Simulation summary

compound	symmetry	functional	minimum direct band gap from QSGW with vertex corrections [eV]
BeZnTe₂	I4̄2d, no. 122	QSGW with the vertex	3.35